Computed values

formula & space group & case & theory & remark & result \\
\hline
Na2CdSnCl6 & R3 & neutral Sn-on-Na antisite (site 2 of 2), 30-atom cell & r²SCAN+D3(BJ) & doubtful: the cell isn't fully relaxed & total magnetization of the cell 1 Bohr magnetons; largest local spin magnetic moment μ_spin 0.299 Bohr magnetons \\
H2NiC2N4 & Pnnm, no. 58 & Bi-for-Ni substitution (BiNi), 1 of 4 replaced & GGA-PBEsol & - & total magnetization of the cell 5 Bohr magnetons; largest local spin magnetic moment μ_spin 1.368 Bohr magnetons \\
zircon-type ZrSiO4 & - & vanadium-for-Zr substitution, 1 of 8 replaced & GGA-PBEsol & - & total magnetization of the cell 1 Bohr magnetons; largest local spin magnetic moment μ_spin 0.904 Bohr magnetons \\
CdO4SnZn2 & Pm, no. 6 & In-for-Cd substitution (InCd), 1 of 4 replaced & rVV10 & doubtful: the moment doesn't fit the electron count, so bands are partly filled on this k-mesh & total magnetization of the cell 0.629 Bohr magnetons; largest local spin magnetic moment μ_spin 0.047 Bohr magnetons \\
Ga5In3S4Se4 & P3m1, no. 156 & Br-for-Se substitution (BrSe) (site 2 of 4), 1 of 12 replaced & rVV10 & doubtful & total magnetization of the cell 0.371 Bohr magnetons; largest local spin magnetic moment μ_spin 0.039 Bohr magnetons \\
AlAs5B2Ga2 & R3m, no. 160 & neutral As vacancy (VAs) (next to 4 B), 30-site supercell & r²SCAN+D3(BJ) & doubtful: the moment doesn't fit the electron count, so bands are partly filled on this k-mesh & total magnetization of the cell 1.75 Bohr magnetons; largest local spin magnetic moment μ_spin 0.297 Bohr magnetons \\
RaSr2F6 & I4/mmm & neutral Ra vacancy, 36-atom cell & r2SCAN meta-GGA & - & total magnetization of the cell 2 Bohr magnetons; largest local spin magnetic moment μ_spin 0.186 Bohr magnetons \\
BaCuMnSe3 & Cmcm, no. 63 & neutral Mn self-interstitial (Mn_i), 36-site supercell & HSE06 hybrid DFT & - & total magnetization of the cell 31 Bohr magnetons; largest local spin magnetic moment μ_spin 4.362 Bohr magnetons \\
FeHf3Pt12 & P4/mmm, no. 123 & neutral Pt-on-Hf antisite defect (PtHf) (site 1 of 2), 32-site supercell & GGA-PBEsol & doubtful & total magnetization of the cell 9.581 Bohr magnetons \\
BaLa2O6Ru & R-3, no. 148 & Hf-for-La substitution (HfLa), 1 of 8 replaced & GGA-PBEsol & - & total magnetization of the cell 7 Bohr magnetons; largest local spin magnetic moment μ_spin 1.113 Bohr magnetons \\
TiBiSe2 & P-6m2 & neutral Bi vacancy, 36-atom cell & HSE06 hybrid DFT & doubtful & total magnetization of the cell 8.665 Bohr magnetons \\
ScInGaN3 & P-3m1 & Si substituting for N (next to 3 Ga and 3 In), 1 in 24 & MS-PBEl & doubtful & total magnetization of the cell 0.371 Bohr magnetons; largest local spin magnetic moment μ_spin 0.053 Bohr magnetons \\
In5GaP5Sb & Pmm2 & neutral In vacancy (site 5 of 5), 24-atom cell & r²SCAN+D3(BJ)-ATM & doubtful: the moment doesn't fit the electron count, so bands are partly filled on this k-mesh & total magnetization of the cell 1.22 Bohr magnetons; largest local spin magnetic moment μ_spin 0.372 Bohr magnetons \\
Fe9Ni2Pt & P4/mmm, no. 123 & Ag-for-Fe substitution (AgFe) (next to 8 Fe), 1 of 18 replaced & r2SCAN meta-GGA & doubtful: the cells may differ in a second way, such as a distortion that only some of them made, so their differences needn't come from the stated change & total magnetization of the cell 51.26 Bohr magnetons \\
Cd4MnS4Se & I-4 & P substituting for S, 8.33% P & r2SCAN meta-GGA & - & total magnetization of the cell 14 Bohr magnetons; largest local spin magnetic moment μ_spin 4.352 Bohr magnetons \\
InNSm3 & Pm-3m, no. 221 & Tl-for-In substitution (TlIn), 1 of 8 replaced & HSEsol & - & total magnetization of the cell 129.9 Bohr magnetons; largest local spin magnetic moment μ_spin 5.195 Bohr magnetons \\
cubic cadmium peroxide & Pa-3, no. 205 & neutral Li interstitial defect (Li_i), 24-site supercell & TPSS & - & total magnetization of the cell 1 Bohr magnetons; largest local spin magnetic moment μ_spin 0.410 Bohr magnetons \\
MgO6Zn5 & Pm, no. 6 & Ag-for-Zn substitution (AgZn) (site 3 of 5), 1 of 10 replaced & HSE06 hybrid DFT & - & total magnetization of the cell 1 Bohr magnetons; largest local spin magnetic moment μ_spin 0.311 Bohr magnetons \\
sodalite-type tetracalcium trialuminate & - & Ti-for-Al substitution (TiAl), 1 of 12 replaced & r2SCAN meta-GGA & - & total magnetization of the cell 0.925 Bohr magnetons; largest local spin magnetic moment μ_spin 0.805 Bohr magnetons \\
ScAuOSe & P21 & neutral Au vacancy (2-fold site), 32-atom cell & r2SCAN meta-GGA & doubtful & total magnetization of the cell 0.333 Bohr magnetons; largest local spin magnetic moment μ_spin 0.087 Bohr magnetons \\
KNa2AsI6 & R3 & neutral K vacancy, 40-atom cell & GGA-PBEsol & doubtful: the moment doesn't fit the electron count, so bands are partly filled on this k-mesh & total magnetization of the cell 0.768 Bohr magnetons; largest local spin magnetic moment μ_spin 0.052 Bohr magnetons \\
Al3As3In2P2 & Cm, no. 8 & neutral Al-on-P antisite defect (AlP) (next to 4 Al), 30-site supercell & mBEEF & doubtful & total magnetization of the cell 0.499 Bohr magnetons; largest local spin magnetic moment μ_spin 0.039 Bohr magnetons \\
Cs3PoSe & P-6, no. 174 & Sb-for-Po substitution (SbPo) (site 2 of 2), 1 of 6 replaced & GGA-PBEsol & - & total magnetization of the cell 1 Bohr magnetons; largest local spin magnetic moment μ_spin 0.671 Bohr magnetons \\
PS3Sr & P2_1/c, no. 14 & Sn-for-P substitution (SnP), 12.5% Sn substitution & AM05 & - & total magnetization of the cell 1 Bohr magnetons; largest local spin magnetic moment μ_spin 0.190 Bohr magnetons \\